Calculated properties

- Nb5AlC2(010) slab (Immm, no. 71): DFT-r2SCAN workfunction 3.51 eV
- TaNiSi(210) slab (Pnma, no. 62), without spin polarization: r²SCAN+rVV10 workfunction 4.70 eV
- Sm2Ir2Cd (Immm), (101) surface: DFT-r2SCAN workfunction 3.13 eV
- Ce3Ag4Sn4(011) slab (Immm, no. 71): DFT-r2SCAN workfunction 3.72 eV
- C54 TiGe2(001) slab (Fddd, no. 70): r²SCAN+rVV10 workfunction 4.21 eV
- ScNbN2(10-10) slab (P63/mmc, no. 194): DFT-r2SCAN workfunction 3.19 eV
- ZrFeP(210) slab (Pnma, no. 62), without spin polarization: DFT-PBEsol workfunction 4.06 eV
- ZrGe2(010) slab (Cmcm, no. 63): r²SCAN+rVV10 workfunction 4.33 eV
- AuTi5N4(0001) slab (P63/mmc, no. 194): DFT-r2SCAN workfunction 3.95 eV
- MgFeIr(001) slab (Imma, no. 74): DFT-r2SCAN workfunction 3.87 eV
- D022 NbAl3(112) slab: DFT-r2SCAN workfunction 4.30 eV
- ZrCuSiAs(112) slab (P4/nmm, no. 129): DFT-r2SCAN workfunction 4.41 eV